DFT results

formula; space group; system; theory; remark; surface energy [J/m2]
RuPdGa2(110); Fm-3m; 4.3-Å-thick slab; r²SCAN+SOC; doubtful: it includes the strain energy of another functional's geometry; 1.4